{"formula": "minium (Pb3O4)", "case": "Al_Pb (3-fold site), 1 in 12", "xc": "r²SCAN+rVV10", "ΔE_sub [eV]": -3.08}
{"formula": "Pb2GeBr6", "sg": "P-31m", "case": "Sb_Pb, 1 in 6", "xc": "LDA", "remark": "doubtful: it includes the strain energy of another functional's geometry", "ΔE_sub [eV]": 2.21}